At the AM05 level, Ru9Hg3BC2 [P-3m1] (remark: doubtful: it includes the strain energy of another functional's geometry) shows an enthalpy of mixing ΔH_mix from the Pm-3m end members Ru3HgC and Ru3HgB of 1.368 meV atom⁻¹.